DFT results

When N substituting for Si at the C-core basal-plane 30° Shockley partial in SiC (space group P6₃mc) (4H polytype, Burgers vector 1/3⟨1-100⟩, line along ⟨11-20⟩, glide plane (0001), core structure: glide set, with its core atoms paired along the line, one defect per 12.3 Å of line) is calculated with DFT-r2SCAN (remark: not checked against measurements), the charge transition level ε(+1/0) at the dislocation core, relative to the bulk VBM is 0.58 eV, the charge transition level ε(0/-1) at the dislocation core, relative to the bulk VBM is 1.71 eV, the charge transition level ε(+1/0) in the bulk, relative to the VBM is 1.33 eV and the charge transition level ε(0/-1) in the bulk, relative to the VBM is 1.83 eV.